CaHN in Pnma, #62
functional: optB86b-vdW
heat of formation: -0.94 eV/atom

SrLaPSe in R3m, #160
functional: PET-MAD-S 1.6 (machine-learned potential)
heat of formation: -2.06 eV/atom